First-principles data

a bilayer of H-WSeTe (Te-W-Se from the bottom) on H-WSeTe (Se-W-Te from the bottom) in AbA BcB stacking (sites labeled bottom to top, uppercase for anions and lowercase for cations) was studied in r2SCAN+rVV10 (remark: not checked against measurements), where its net electron gain of the top layer from the bottom layer equals 0.72 ×10¹² cm⁻².